Calculated properties

When Al2InPAs2 in Immm is calculated with PBEsol+SOC, the DOS near E_F (about ±0.2 eV) is 0.371 states/eV per atom. When ordered Zn2PtIn0.5Al0.5 in P-6m2 is calculated with PBEsol, the DOS near E_F (about ±0.2 eV) is 0.241 states/eV per atom, the G_VRH is 29.44 GPa, the Young's modulus (Voigt–Reuss–Hill average) is 81.93 GPa, the c11 is 192.1 GPa, the c12 is 140.3 GPa and the c13 is 77.66 GPa. We ran HSE06 on V6RhNi in Pm-3 and found that its DOS near E_F (about ±0.2 eV) is 0.688 states/eV per atom. We ran PBEsol on FeBi3O in Pm-3m (using the Bi3GaO cell parameters) and found that its DOS near E_F (about ±0.2 eV) is 1.300 states/eV per atom, its spin polarization P close to the Fermi level is -46.38 % and its largest atomic spin magnetic moment is 3.188 Bohr magnetons. We ran LDA on Sn2Cu2Ni in P-6m2 and found that its DOS near E_F (about ±0.2 eV) is 0.282 states/eV per atom. When WVTi in I4mm is calculated with r2SCAN+rVV10, the DOS near E_F (about ±0.2 eV) is 1.393 states/eV per atom and the average Fermi velocity is 3.214 10⁵ m/s. When Cd2Al4Ca3 in P-62m is calculated with HISS (remark: doubtful), the DOS near E_F (about ±0.2 eV) is 0.324 states/eV per atom. We ran TM on SnZn in C2/m and found that its DOS near E_F (about ±0.2 eV) is 0.380 states/eV per atom. We ran MGGAC on VIr3 in Pm-3m and found that its DOS near E_F (about ±0.2 eV) is 0.447 states/eV per atom and its average Fermi velocity is 5.407 10⁵ m/s. We ran r2SCAN on W2SnP in P4mm and found that its DOS near E_F (about ±0.2 eV) is 0.515 states/eV per atom and its average Fermi velocity is 4.010 10⁵ m/s. We ran optB88-vdW on PbSnSi in P3m1 (using the SnGeSi cell parameters) and found that its DOS near E_F (about ±0.2 eV) is 0.194 states/eV per atom. When ε1-copper germanide is calculated with r2SCAN+SOC, the DOS near E_F (about ±0.2 eV) is 0.265 states/eV per atom. When ZnCuLa4 in P4/mmm is calculated with rev-vdW-DF2 (remark: doubtful), the DOS near E_F (about ±0.2 eV) is 0.992 states/eV per atom. We ran BLYP on Pd3PtSr2 in R-3m and found that its DOS near E_F (about ±0.2 eV) is 0.508 states/eV per atom. We ran r2SCAN+SOC on ZnRh2Pt in Cmmm and found that its DOS near E_F (about ±0.2 eV) is 0.850 states/eV per atom and its average Fermi velocity is 4.379 10⁵ m/s. We ran LDA on WNi4 in I4/m and found that its DOS near E_F (about ±0.2 eV) is 0.889 states/eV per atom.